Calculated properties

Formula, Case, Functional, Bader charge of the Sn atom [e], Total Bader charge of the ligands [e], Outward displacement of the Sn atom [Å], Length of the Sn atom's shortest bond to the surface [Å], Number of the Sn atom's remaining bonds to the surface
SnF4(001), "top Sn atom (originally bonded to 6 F) carrying 1 CH3CN, 1.65 nm² cell", r2SCAN+rVV10, 2.84, 0.20, 0.05, 2.07, 5